First-principles data

## Sn2Ge [C2/m], (011) surface
r2SCAN results
WF: 4.54 eV